First-principles data

| formula | system | theory | remark | E_form using SiH4 gas and H2 gas as references [eV] | change in adsorption energy relative to the clean surface (positive = weaker binding) [eV] |
|---|---|---|---|---|---|
| SiH3SiH2 adsorbed on the Mo(110) surface precovered with 2.7 × 10^14 N(CH3)2/cm² | slab area 1.12 × 10⁻¹⁴ cm² per cell | rev-vdW-DF2 | this method missed its lab check on clean surfaces; the layer rearranges into a higher form than its reference, and a lower one may exist; an adsorbate has partly split; an adsorbed state may be short-lived | -2.94 | -0.70 |